First-principles data

With r2SCAN+rVV10, we obtain for MnCo2Sn (#123) a near-Fermi-level density of states (DOS, window half-width ≈ 0.4 eV) of 0.699 states/eV per atom, a spin polarization ratio near the Fermi energy of -7.18 % and a max. atomic spin moment ms of 3.455 μ_B. In the lab, MnCo2Sn (L2_1, Fm-3m) shows an ordered moment of 3.6 μB (for Mn).

With HSE06 hybrid DFT, we obtain for a neutral Ti-on-Te antisite defect in TiPd9Te2 (#123) (24 atoms per supercell) a near-Fermi-level density of states (DOS, window half-width ≈ 0.4 eV) of 0.405 states/eV per atom.

Calculations on a neutral Sr-site vacancy in SrRuGe3 (#194) (30 atoms per supercell) with v2-sregTM yield a near-Fermi-level density of states (DOS, window half-width ≈ 0.4 eV) of 0.455 states/eV per atom.

Calculations on Hg at the Au position (site 2 of 3) in Au5Cu6Zn (#71) (substituted fraction x = 1/15) with HISS yield a near-Fermi-level density of states (DOS, window half-width ≈ 0.4 eV) of 0.222 states/eV per atom.

Calculations on Li at the Cu position in ZrCuGa (#62) (substituted fraction x = 1/8) with DFT (PBEsol) yield a near-Fermi-level density of states (DOS, window half-width ≈ 0.4 eV) of 0.695 states/eV per atom.

With rev-vdW-DF2, we obtain for LaRhGa6 (#123) a near-Fermi-level density of states (DOS, window half-width ≈ 0.4 eV) of 0.321 states/eV per atom.

Calculations on Au at the In position in Ni3Sn-type Ti3In (substituted fraction x = 1/6) with HSE06 hybrid DFT yield a near-Fermi-level density of states (DOS, window half-width ≈ 0.4 eV) of 0.761 states/eV per atom.

Calculations on MoIr5Al4 (P4/mmm) with HSE03 (remark: doubtful) yield a near-Fermi-level density of states (DOS, window half-width ≈ 0.4 eV) of 0.206 states/eV per atom.

Calculations on a neutral Ni-site vacancy in LiNi2P2 (#139) (25 atoms per supercell) with HSE06 hybrid DFT yield a near-Fermi-level density of states (DOS, window half-width ≈ 0.4 eV) of 0.371 states/eV per atom.

With DFT (PBEsol), we obtain for a neutral Rh-site vacancy in Rh4Zn2SnSi (#123) (32 atoms per supercell) a near-Fermi-level density of states (DOS, window half-width ≈ 0.4 eV) of 0.335 states/eV per atom.

With SCAN, we obtain for orthorhombic tungsten diphosphide a near-Fermi-level density of states (DOS, window half-width ≈ 0.4 eV) of 0.164 states/eV per atom.

Calculations on Na at the Ca position in CaAg2In2 (#69) (substituted fraction x = 1/6) with r2SCAN meta-GGA yield a near-Fermi-level density of states (DOS, window half-width ≈ 0.4 eV) of 0.409 states/eV per atom.